Computed values

CHOH adsorbed on the Ir(111) surface with 1.2 preadsorbed EtCp ligands per nm², lateral cell area: 1.61 nm² | r²SCAN+rVV10//rev-vdW-DF2 (remark: the same calculation in rev-vdW-DF2 missed its lab check on clean surfaces) | formation energy (against CH4(g), H2O(g) and H2(g)): 1.11 eV
Al(CH3)2 adsorbed on Al/Sc-terminated Al3Sc(111) precovered with 2.5 (MeCp) per nm², 2.03 nm² cell | rev-vdW-DF2 (remark: this method missed its lab check on clean surfaces; the surface itself rearranges; may include a further rebuilding of the surface) | formation energy (against Al(s), CH4(g) and H2(g)): 0.77 eV
Si vacancy near the Al2O3/Si(001) interface, 4.6 Å into the Si from interface 2, the lower (001) face of Si against Al2O3, at a site bonded to 4 Si, Fermi level at the VBM of Si, against Si | hybrid DFT (HSE06) (remark: one site in one model; not checked against measurements) | formation energy (charge +2): 3.98 eV | formation energy (charge +1): 3.69 eV | formation energy (charge 0): 3.68 eV
O-vacancy defect near the interface of an amorphous La2O3 film on amorphous SiO2, distance to interface 1 = 4.4 Å, in a-SiO2, Si coordination number 2, E_F − E_VBM(a-La2O3) = 0, μ from the O2 molecule | DFT (r2SCAN) (remark: one site in one model; includes a wider rearrangement of the stack; not converged with the cell's size; an unsure charge correction; not checked against measurements) | formation energy (charge +2): 2.44 eV | formation energy (charge +1): 3.73 eV
oxygen interstitial near the heterointerface of an amorphous HfO2 film on amorphous In3GaZn2O8, 5.9 Å into amorphous HfO2 from interface 1, bonded to 2 Hf + 1 O at charge +2 and to 3 Hf at charge -2, E_F at the VBM of amorphous In3GaZn2O8, relative to O2 molecules | DFT (r2SCAN) (remark: one site in one model; includes a wider rearrangement of the stack; the defect moves or rebonds away from this site; not converged with the cell's size; its depth differs with its charge; not checked against measurements) | formation energy (charge -2): 1.46 eV
SiH2CH3 on tetragonal MoSi2(112), Si-terminated, precovered with CH3 (6.5 nm⁻²), lateral cell area: 1.24 nm² | r²SCAN+rVV10//rev-vdW-DF2 (remark: the same calculation in rev-vdW-DF2 missed its lab check on clean surfaces; the surface itself rearranges; the layer has a lower arrangement that the search missed; may include a further rebuilding of the surface) | formation energy (against CH4(g), SiH4(g) and H2(g)): -0.06 eV | change in adsorption energy from the clean surface (positive if weaker): 0.61 eV
CHOH adsorbed on Al-terminated NiAl(100) | optB88-vdW//rev-vdW-DF2 (remark: the same calculation in rev-vdW-DF2 missed its lab check) | formation energy (against CH4(g), H2O(g) and H2(g)): 0.70 eV
oxygen vacancy near the GeO2/Ge(110) interface, 3.3 Å into the amorphous GeO2 from interface 1, site bonded to 2 Ge, E_F at the VBM of Ge, vs. O2 molecules | hybrid DFT (HSE06) (remark: one site in one model; not checked against measurements) | formation energy (charge 0): 2.69 eV
SiH3SiHSiH3* on Ni/Si-terminated NiSi(111) precovered with 7.8 Ni*/nm², lateral cell area: 1.16 nm² | optB88-vdW//rev-vdW-DF2 (remark: the same calculation in rev-vdW-DF2 missed its lab check on clean surfaces; an adsorbed state may be short-lived) | formation energy (against SiH4(g) and H2(g)): -3.02 eV | change in adsorption energy from the clean surface (positive if weaker): -1.82 eV
cyclo[CCCH2CHCCHCHCH](ads) on Rh(100) | optB88-vdW//rev-vdW-DF2 (remark: the same calculation in rev-vdW-DF2 missed its lab check) | formation energy (against CH4(g) and H2(g)): 7.62 eV
BH2 adsorbed on Mo(110) with an I precoverage of 6.2 nm⁻², lateral cell area: 1.12 nm² | optB88-vdW//rev-vdW-DF2 (remark: the same calculation in rev-vdW-DF2 missed its lab check on clean surfaces) | formation energy (against BH3(g) and H2(g)): -1.61 eV | change in adsorption energy from the clean surface (positive if weaker): 0.70 eV
MeCp-precovered Ru(0001) (1.9 ligands/nm²) with adsorbed CH2, lateral cell area: 1.59 nm² | optB88-vdW//rev-vdW-DF2 (remark: the same calculation in rev-vdW-DF2 missed its lab check on clean surfaces) | formation energy (against CH4(g) and H2(g)): 0.59 eV
H* on Al/Rh-terminated RhAl(110) with 4.0 Al(CH3)* per nm², lateral cell area: 1.01 nm² | RPBE//rev-vdW-DF2 (remark: the same calculation in rev-vdW-DF2 missed its lab check on clean surfaces) | formation energy (against H2(g)): -0.26 eV | change in adsorption energy from the clean surface (positive if weaker): 0.11 eV
an O vacancy near the interface of amorphous ZrO2 on amorphous SiO2, 4.0 Å into the amorphous ZrO2 from interface 2, at a site bonded to 3 Zr, Fermi level at the VBM of amorphous ZrO2, against O2 molecules | hybrid DFT (HSE06) (remark: one site in one model; not checked against measurements) | formation energy (charge +1): 2.49 eV | formation energy (charge 0): 6.01 eV | formation energy (charge -1): 10.78 eV
SiH2I adsorbed on I-precovered (5.2 nm⁻²) Si-terminated NbSi2(10-12), lateral cell area: 1.53 nm² | r²SCAN+rVV10//rev-vdW-DF2 (remark: the same calculation in rev-vdW-DF2 missed its lab check on clean surfaces; the surface itself rearranges; an adsorbed state may be short-lived) | formation energy (against SiH4(g), HI(g) and H2(g)): -1.46 eV
N_O defect in a-Ga-Zn-O (Ga/Zn = 1/2), avg. of 3 sites, 2 Ga + 2 Zn around the defect anion, E_F = E_CBM, vs. ½N2 and ½O2 | hybrid DFT (HSE06) (remark: a learned potential made the glass; not checked against measurements, and a related check on crystals missed) | formation energy (charge -1): 3.19 eV